Formula, System, Functional, Calculated widest band gap in the vicinity of the Fermi level [eV], Calculated gap between the highest occupied and lowest unoccupied levels [eV], Total spin moment per cell [Bohr magnetons], Largest local magnetic moment (spin contribution) [Bohr magnetons], experimental value
chalcopyrite CdGeP₂, "Ti on the Cd site, 1 out of 8", DD-PBE0, 0.840, 0.840, 2, 1.291, "undoped CdGeP2 (chalcopyrite, I-42d): band gap = 1.8 eV (298 K)"